DFT results

MoCu5 (space group R-3c), neutral V(Cu) center (next to 10 Cu and 2 Mo), 36-atom supercell / HSE / density of states within about 0.4 eV of the Fermi energy 0.530 states/eV per atom
Ca2Ir4InGe3 (space group C222) / BEEF-vdW / density of states within about 0.4 eV of the Fermi energy 0.426 states/eV per atom
SrPtZn (space group P4/nmm), neutral Sr(Zn) center, 24-atom supercell / DFT-LDA / density of states within about 0.4 eV of the Fermi energy 0.375 states/eV per atom
Sr2Ir2CuSi3 (space group Amm2), neutral O interstitial, 32-atom cell / GGA-PBEsol / density of states within about 0.4 eV of the Fermi energy 0.390 states/eV per atom